formula; case; functional; remark; result
an In dangling bond (backed by two P and one O) with added Cl near the interface of Al2O3 on In-terminated InP(001); 0.4 Å into the InP from interface 1, the upper cation-terminated (001) face of InP against Al2O3; r2SCAN; "one site in one model; includes a wider rearrangement of the stack; the site was built around H, so may be tight; a lower structure may be missing; the passivant also bonds to other atoms; not checked against measurements"; "final-minus-initial energy of the passivation reaction, exchanging atoms with molecular Cl2, at E_F = E_v + E_g/2 of InP -2.34 eV; ΔE_r of passivation by HCl releasing 1/2 H2 (ΔE_r < 0 exothermic), E_F = midgap of InP -1.37 eV"
Cl-decorated Si dangling-bond defect (two Si-Si back bonds, one Si-O back bond) close to the Si(001)-HfSiO4 interface; 0.6 Å into the Si from interface 2, the lower (001) face of Si against HfSiO4; HISS; "one site in one model; the site was built around H, so may be tight; a lower structure may be missing; not checked against measurements"; "passivation energy relative to Cl2 molecules (negative if exothermic) with the Fermi level at Si midgap -2.48 eV; ΔE_pass (from HCl, 1/2 H2 released, E_F at Si midgap, negative if exothermic) -1.46 eV"
V_O–Cl complex near the a-Al2O3/a-SiO2 interface; 0.6 Å into the amorphous Al2O3 from interface 1; HSE06; "one site in one model; not checked against measurements"; "ΔE_pass relative to Cl2 molecules, E_F at mid-gap of a-Al2O3 (negative = exothermic) -2.15 eV; E_reaction (passivation by HCl, −1/2 H2) at E_F = E_midgap of a-Al2O3, negative for exothermic -1.17 eV"
Si dangling bond (backed by three O) with added Cl near the interface of SiO2 on Si0.75Ge0.25(001) strained to Si; 3.6 Å into the amorphous SiO2 from interface 2; r2SCAN; "one site in one model; the site was built around H, so may be tight; a lower structure may be missing; not checked against measurements"; "final-minus-initial energy of the passivation reaction, exchanging atoms with molecular Cl2, at E_F = E_v + E_g/2 of Si0.75Ge0.25 -3.71 eV; ΔE_r of passivation by HCl releasing 1/2 H2 (ΔE_r < 0 exothermic), E_F = midgap of Si0.75Ge0.25 -2.75 eV"
an S vacancy with added Cl near the interface of amorphous HfO2 on monolayer WS2; 1.5 Å into the monolayer WS2 from interface 1; r2SCAN+rVV10; "one site in one model; not checked against measurements"; "passivation energy with atoms taken from or released to Cl2 molecules, E_F at mid-gap of 1L WS2 (negative exothermic) -2.38 eV; passivation reaction energy (negative if exothermic) from HCl, releasing 1/2 H2 (Fermi level at mid-gap of monolayer WS2) -1.42 eV"